Computed values

According to MACE-MPA-0 (machine-learned potential), Ti3In2Se6 (space group C2/m, No. 12) (remark: without LO-TO splitting) has an ω_max(Γ) of 252 1/cm. According to PET-OMAD-S (machine-learned potential), CaZnAs (space group C2/m) (remark: without LO-TO splitting) has an ω_max(Γ) of 224 1/cm. At the PBEsol level, BaZn3Ga (space group I4mm, No. 107) (remark: without LO-TO splitting) shows an ω_max(Γ) of 175 1/cm. According to MACE-MPA-0 (machine-learned potential), Ta3AsP2 (space group P-6m2, No. 187) (remark: without LO-TO splitting) has an ω_max(Γ) of 267 1/cm. According to EAM (force field), PtNi2Cu3 (space group P-6m2, No. 187) (remark: without LO-TO splitting) has an ω_max(Γ) of 280 1/cm. According to PET-OMAD-S (machine-learned potential), Zr2ZnIn (space group Pmmm) (remark: without LO-TO splitting) has an ω_max(Γ) of 197 1/cm. At the PBEsol level, La3N2S (space group P-3m1, No. 164) (remark: without LO-TO splitting) shows an ω_max(Γ) of 368 1/cm. According to MACE-MPA-0 (machine-learned potential), La8Zn (space group I4/mmm, No. 139) (remark: without LO-TO splitting) has an ω_max(Γ) of 88 1/cm. At the MACE-MPA-0 (machine-learned potential) level, CrPdAs (space group Pnma, No. 62) (remark: without LO-TO splitting) shows an ω_max(Γ) of 239 1/cm. According to MACE-MPA-0 (machine-learned potential), Sn2Ge3Se2Te3 (space group R3m, No. 160) (remark: without LO-TO splitting) has an ω_max(Γ) of 172 1/cm. According to PET-MAD-S 1.6+D3(BJ) (machine-learned potential), KSnFBr2 (space group P2_1/m, No. 11) (remark: without LO-TO splitting) has an ω_max(Γ) of 431 1/cm. At the MACE-MPA-0 (machine-learned potential) level, Pt2AuZn6 (space group C2/m, No. 12) (remark: without LO-TO splitting) shows an ω_max(Γ) of 171 1/cm. At the MACE-MPA-0 (machine-learned potential) level, Ir8Pt (space group I4/mmm, No. 139) (remark: without LO-TO splitting) shows an ω_max(Γ) of 176 1/cm. According to rigid-ion Morse (force field), ScAlO3 (space group P2_1/m, No. 11) (remark: without LO-TO splitting) has an ω_max(Γ) of 858 1/cm. At the PET-MAD-S 1.6 (machine-learned potential) level, Al5PAsSb3 (space group Imm2, No. 44) (remark: without LO-TO splitting) shows an ω_max(Γ) of 399 1/cm. According to MACE-MPA-0 (machine-learned potential), Ba2MgAs2 (space group Cmc2_1, No. 36) (remark: without LO-TO splitting) has an ω_max(Γ) of 226 1/cm. At the MACE-MPA-0 (machine-learned potential) level, Hf2TiNbN4 (space group R3m) (remark: without LO-TO splitting) shows an ω_max(Γ) of 499 1/cm. At the PBEsol level, BaAg2BiAs (space group P4/nmm) (remark: without LO-TO splitting) shows an ω_max(Γ) of 204 1/cm. According to MEAM (force field), Mn3Co7 (space group P4/mmm) (remark: not the ground state; without LO-TO splitting) has an ω_max(Γ) of 241 1/cm. At the SevenNet-l3i5+D3(BJ) (machine-learned potential) level, KZrF5 (space group Immm, No. 71) (remark: without LO-TO splitting) shows an ω_max(Γ) of 588 1/cm. At the PET-OMAD-S (machine-learned potential) level, ordered Ta0.625Nb0.375 (space group P4/mmm, No. 123) (remark: without LO-TO splitting) shows an ω_max(Γ) of 192 1/cm. At the PBEsol level, Mg3IrCu (space group Cmcm) (remark: without LO-TO splitting) shows an ω_max(Γ) of 315 1/cm. According to MACE-MPA-0 (machine-learned potential), TiIrPt (space group P6_3/mmc, No. 194) (remark: without LO-TO splitting) has an ω_max(Γ) of 266 1/cm. According to PBEsol, Ti4GaC2Se (space group P-6m2) (remark: without LO-TO splitting) has an ω_max(Γ) of 635 1/cm. According to PBEsol, Ti4C3Bi (space group R-3m) (remark: without LO-TO splitting) has an ω_max(Γ) of 642 1/cm. At the PBEsol level, Ag2AuVS4 (space group I-42m, No. 121) (remark: without LO-TO splitting) shows an ω_max(Γ) of 436 1/cm. At the SevenNet-0 (machine-learned potential) level, SrPtIn (space group P-62m) (remark: without LO-TO splitting) shows an ω_max(Γ) of 124 1/cm. According to PBEsol, MgBeZnTe3 (space group P3m1, No. 156) (remark: without LO-TO splitting) has an ω_max(Γ) of 459 1/cm. According to PET-OMAD-S (machine-learned potential), SnHgS2 (space group R-3m, No. 166) (remark: without LO-TO splitting) has an ω_max(Γ) of 334 1/cm. According to PBEsol, CoAl5 (space group P-3m1, No. 164) (remark: without LO-TO splitting) has an ω_max(Γ) of 361 1/cm. According to PBEsol, Zr4NiAg (space group P4/mcc, No. 124) (remark: without LO-TO splitting) has an ω_max(Γ) of 254 1/cm. According to PBEsol, AuAgIn (space group I4mm, No. 107) (remark: without LO-TO splitting) has an ω_max(Γ) of 147 1/cm.